r²SCAN predicts that In2AsBi (No. 115) has a volume of 26.5 Å³ per atom.